Crystal	Space group	Functional	Result
Ga3CoHf3Ge2	#189	r2SCAN meta-GGA	density of states at the Fermi level 0.39 per eV per atom
In(SeH)Se	Cc	r²SCAN+rVV10	density-of-states mass m_d* for holes 1.9 m₀; effective valence band density of states (300 K) 6.8e+19 cm^-3; VB1–VB2 splitting 0.23 eV